DFT results

## GdTe2 (Immm)
DFT-HSE06 results
calculated band gap: 0.0 eV